DFT results

Task: estimate the PET-OMat-S (machine-learned potential) result for MgPbSnS3 (P3m1).
Answer: frequency of the lowest Γ-point optical mode (negative values denote imaginary frequencies) 49.40 cm^-1